Compound & Case & Functional & Remark & Electronic reaction energy [eV] & Reaction free energy with each gas at 1 bar (200 °C) [eV] & Reaction free energy with each gas at 1 bar (300 °C) [eV] & Reaction free energy with each gas at 1 bar (400 °C) [eV] \\
\hline
reaction Ru(PF3)5(g) + 15/2 N2H4(g) → Ru(s) + 15/2 N2(g) + 5 PH3(g) + 15 HF(g) & - & r2SCAN+rVV10//rev-vdW-DF2 & this method missed its lab check, putting depositions too far uphill & 10.05 & -5.91 & -8.68 & -11.46 \\
overall reaction RhF$_{6}$(g) + (3/2) N$_{2}$H$_{4}$(g) = Rh(s) + (3/2) N$_{2}$(g) + 6 HF(g) & - & r2SCAN+rVV10//rev-vdW-DF2 & this method missed its lab check, putting depositions too far uphill & -7.39 & -11.10 & -11.79 & -12.50 \\
the reaction Mo((CH3)3CN)2Cl2(g) + 1/2 O2(g) → Mo(s) + 2 CH3C(CH3)NH(g) + 1/2 C2H4(g) + CO(g) + 2 HCl(g) & - & r2SCAN+rVV10//rev-vdW-DF2 & this method missed its lab check, putting depositions too far uphill & 2.72 & -0.66 & -1.28 & -1.90 \\
reaction MoCl4(g) + Si3H8(g) → MoSi2(s) + SiCl4(g) + 4 H2(g) & - & r2SCAN+rVV10//rev-vdW-DF2 & this method missed its lab check, putting depositions too far uphill & -4.52 & -5.70 & -5.92 & -6.14 \\
reaction Ir(CH2CHCHCH2)Cp(g) + 81/8 O2(g) → Ir(s) + 9 CO2(g) + 13/4 H2(g) + 9/4 H2O(g) & - & rev-vdW-DF2 & this method missed its lab check, putting depositions too far uphill & -42.67 & -44.66 & -45.03 & -45.41 \\
the reaction 1/2 [Cu(Me-amd)]2(g) + [AlCl3]2(g) + 5/2 H2(g) → CuAl2(s) + CH3CHNCH3(g) + HCN(g) + 6 HCl(g) & Me-amd: N,N'-dimethylacetamidinate & rev-vdW-DF2 & this method missed its lab check, putting depositions too far uphill & 8.20 & 4.97 & 4.35 & 3.74 \\
the reaction W(CO)6(g) + 2 SiH3CH3(g) → WSi2(s) + 6 CO(g) + 2 H2(g) + 2 CH4(g) & - & optB88-vdW//rev-vdW-DF2 & this method missed its lab check, putting depositions too far uphill & 3.55 & -1.02 & -1.91 & -2.79 \\